DFT results

LDA predicts that GaMoNi2 [P4/mmm] (in the MoNi2Al lattice) (remark: doubtful) has an avg. Fermi velocity v_F of 3.557 10⁵ m/s.
HISS+SOC gives Au3Pt [C2/m] ((001) plane strained biaxially by +2.4%, remaining dimensions unchanged) an avg. Fermi velocity v_F of 9.359 10⁵ m/s, a strain energy E_s of 20.78 meV/atom and a mean biaxial stress (tension positive) of 7.797 GPa.
r2SCAN+SOC gives AgWZn2 [P4/mmm] (remark: doubtful) an avg. Fermi velocity v_F of 7.474 10⁵ m/s.
r²SCAN gives NiPt3 [Pmmm] (in the NiCu3 lattice) (remark: doubtful) an avg. Fermi velocity v_F of 3.742 10⁵ m/s.